Compound; Space group; Functional; Voigt–Reuss–Hill shear modulus [GPa]; Young's modulus (Voigt–Reuss–Hill average) [GPa]; c11 [GPa]; c12 [GPa]; c13 [GPa]; c33 [GPa]
CoNiCu2; P-6m2; SevenNet-l3i5 (machine-learned potential); 59.95; 162.6; 282.0; 164.2; 117.2; 334.6